- Ba2Au (Fd-3m, cubic): SevenNet-0 (machine-learned potential) K_0 15 GPa
- zirconium disilicide (ZrSi2) (C2/c, monoclinic), Bi replacing Si (BiSi) (next to 4 Si and 4 Zr), site fraction 1/20: PBEsol substitutional energy 1.82 eV
- BaMg2Sb2 (C2/c, monoclinic): HSE06 calculated largest spacing between adjacent energy levels near the Fermi level 1.730 eV, calculated HOMO-LUMO energy gap ΔE_HL 1.730 eV
- LaZr2NbO8 (I-4), neutral La interstitial, 24-atom cell, from the pure elements: PBEsol formation enthalpy 3.09 eV
- (11-20)-oriented Eu2PI surface (R-3m, rhombohedral), 8.5 Å slab: HSE06 (remark: doubtful: it includes the strain energy of another functional's geometry) surface energy 0.66 J/m^2
- NbSnS3Se (Ima2, orthorhombic): r2SCAN cell volume per atom 24.4 Å³/atom
- Cs2RbFeF6 (Fm-3m, cubic), neutral F monovacancy (VF), 30-site supercell, all Δμ = 0 relative to the elemental phases: r2SCAN+rVV10 (remark: doubtful: it includes the strain energy of another functional's geometry) formation enthalpy 5.06 eV
- Ga7P2As3Sb2 (P1, triclinic), neutral As monovacancy (VAs) (site 3 of 3), 28-atom host supercell: r2SCAN mean outward relaxation of the nearest neighbours around the defect -0.204 Å, max. displacement of host atoms 0.612 Å
- (1 0 0)-oriented Ca2MoO5 surface (C2, monoclinic), 8.6 Å slab: r2SCAN VBM depth below vacuum 5.55 eV
- HfTiGe4 (C2/m), (110) surface, 11.8 Å film: r2SCAN D(E) averaged from about 0.2 eV below to about 0.2 eV above E_F 0.587 states/eV per atom
- ordered Mg0.25Zn0.75S0.5Te0.5 (Pm, monoclinic): PBEsol a-axis length 6.614 Å, lattice parameter b 4.057 Å, lattice parameter c 7.223 Å, density ρ 4.625 g/cm^3, nearest-neighbor distance averaged over all atoms 2.426 Å, angle β between the conventional lattice vectors a and c 90.47 °
- (1 0 0)-oriented Cr8N surface (P42/mnm, tetragonal), 12.4 Å slab: HSE06 work function 4.77 eV
- Ti3Pd3SiGe2 (P-62m): PBEsol cell volume per atom 14.9 Å³/atom
- (0 0 1)-oriented θ-CuGa2 surface, 11.5 Å slab: r2SCAN (remark: doubtful) work function 4.80 eV
- Ti7Mn2 (C2/m, monoclinic): PBEsol elastic Debye temperature θ_D 432.9 K
- Mg5TiIr6, (001)-cut slab, approx. thickness: 13 Å, orientation: {110} (parent cubic basis), substitution: In for outermost Mg: r2SCAN D(E) averaged from about 0.2 eV below to about 0.2 eV above E_F 0.424 states/eV per atom